Simulation summary

formula, space group, system, theory, remark, top optical phonon [cm⁻¹]
GaTi₂P, Cmcm, constrained to the Zr₂GaP lattice, PET-OMat-S (machine-learned potential), without LO-TO splitting, 334
Ir₇NiTa₄, C2/m, -, PBEsol, without LO-TO splitting, 209
AgHS, Aem2, -, HSE06+D3, without LO-TO splitting, 2565
Sn₃Ba₂O₈, C2/m, +0.75% biaxial strain parallel to (001), rigid-ion Morse (force field), without LO-TO splitting, 736